First-principles data

Formula; Symmetry; Case; Functional; Remark; Result
HfO2 (amorphous); -; reaction Hf-O + CH3OH → Hf-OCH3 + H-O of one molecule with one Hf-O bond, at one 2.4 Å bond picked for a low transition state, with the attacked Hf bonded to 6 O, and the leaving O to 4 Hf at angles of 88°, 122° and 132° to the bond, with the molecule beside it, before it reacts; r2SCAN+rVV10; "a learned potential made the glass; other bonds change too"; "Hf–O distance (attacked atom to leaving atom) 2.46 Å; distance between the attacked Hf and the O of the molecule 2.28 Å; separation between the incoming molecule's O and the transferred H 1.04 Å; distance of the transferred hydrogen atom from the leaving oxygen atom 2.45 Å"
H at an interstitial site in amorphous In-Ga-Zn oxide (In:Ga:Zn = 3:1:1 at. ratio); -; 168-atom sample no. 4; DD-PBE0 + transition-state theory with r2SCAN prefactors; "a learned potential made the glass; the activation energy is too high, to judge by measurements"; "diffusion activation energy of the defect (charge state +1, 100–400 °C) 1.06 eV; base-10 logarithm of the diffusivity prefactor D_0 in cm²/s in the +1 charge state, 100–400 °C -2.2"
F occupying the oxygen site in underdense a-InGaZnO4 (ρ = 5.53 g cm⁻³); -; at an O site originally bonded to Ga at 1.85 Å, Zn at 1.87 Å, Zn at 1.97 Å; r2SCAN meta-GGA; "a learned potential made the glass; not checked against measurements; one site in one model"; "energy change on filling the oxygen vacancy from ½F2 (charge 0 before and +1 after, Fermi level at the conduction band edge, negative if favourable) -5.03 eV; energy change on filling the oxygen vacancy from ½F2 (charge +2 before and +1 after, Fermi level at the conduction band edge, negative if favourable) -4.20 eV"
bare Mo(110) surface; -; "reaction MoO2Cl2 → MoO2Cl* + Cl* at a full inhibitor layer of isopropanol (bound by iPrOH → C3H7O* + ½ H2; 3.9 per nm²), less one molecule per cell,, 1.54 nm² cell"; optB88-vdW//r2SCAN+rVV10; not checked against measurements; reaction energy before product desorption, relative to the separated reactants -4.65 eV
amorphous multicomponent oxide with In, Ga and Zn cations in a mole ratio of 1:3:6; -; O atom (bonded to 1 In, 1 Ga and 1 Zn at 1.82 to 2.03 Å), defect-free, quenched sample 4; r2SCAN meta-GGA; "such values missed their lab check; a learned potential made the glass"; "¹⁷O NMR quadrupolar coupling parameter C_Q 6.22 MHz; asymmetry parameter of the nuclear quadrupole interaction 0.39"
TiO2 (amorphous); -; one Ar atom, at one cell's lowest site, centred 2.3 Å from the nearest atom of the undisturbed glass, closest contact Ar to O 2.58 Å, at rest; r2SCAN+rVV10; a learned potential made the glass; "argon partial charge from Bader analysis -0.03 e; maximum host-atom displacement 0.28 Å; glass strain energy 0.41 eV"
zirconium (Zr); P63/mmc; Cu_i migration; r2SCAN meta-GGA; "not checked against measurements; a lower path may be missing; activation energies built on it missed their lab check"; barrier to long-range 3D migration 0.23 eV
zircon-type ZrSiO4; -; point defect V_Si, charge -3, spin 1/2, about Cs symmetry, nucleus: Zr with 8 O at 1.91 to 2.37 Å, 4.52 Å from the atom with the most spin; HSE06 hybrid DFT; this charge is never the stable one; "spin density integrated over the atom's Voronoi cell 0.002 electrons; N_d↑ − N_d↓ in the atom's PAW sphere 0.001 electrons"
C2H4* → 2 CH2* on Co(0001); -; -; r2SCAN+rVV10//rev-vdW-DF2; not checked against measurements; reaction energy E_rxn, non-interacting separate adsorbates 0.84 eV
the gas-phase dissociation SnOF → SnO + F; -; -; CCSD(T)//ωB97X-D3(BJ); not checked against measurements; bond dissociation energy D_0 2.82 eV
wurtzite AlN with 16.7% Sc on the cation sublattice; -; (0001) film at 0% biaxial strain, one quasi-random Al40Sc8N48 cell, uniform polarization reversal through the layered hexagonal structure; HSE06 on r2SCAN+rVV10 geometries; not checked against measurements; polarization reversal barrier 327.2 meV per formula unit
CH2CNCH2 adsorbed on Cu(111); -; -; rev-vdW-DF2; this method missed its lab check; formation energy (gas-phase references: CH4, NH3, H2) 4.81 eV
fcc Ir; Fm-3m; interstitial B, in the lowest form on its migration path; DFT (PBEsol); this method missed its lab check; isotropic elastic dipole (positive for lattice expansion) 20.7 eV
the gas-phase dissociative ionization e⁻ + AlMe3(CO) → AlMe3 + CO⁺ + 2 e⁻; -; -; CCSD(T)//ωB97X-D3(BJ); not checked against measurements; thermochemical threshold at 0 K 14.28 eV
aqueous conversion of [VO(OH)2(H2O)2] (trigonal bipyramidal, doublet) to [V(OH)4] (tetrahedral, doublet); -; balanced by liquid water; ωB97M-V/SMD//B3LYP-D4 with no outer waters; not checked against measurements; standard Gibbs free energy change at 25 °C 20.9 kJ/mol
Si(111) covered by 1 ML H (one per top Si atom); -; "etch step (*Si)2SiCl2 + HCl(g) → (*Si)SiCl3 + *SiH (HCl breaking the Si-Si back bond; once the site has reacted with 1 HCl), 1.15 nm² cell"; rev-vdW-DF2//r2SCAN+rVV10; r2SCAN+rVV10 missed its lab check on barriers; "barrier height measured from the adsorbed state 1.63 eV; TS energy relative to separated reactants 1.42 eV; reverse activation energy 1.80 eV"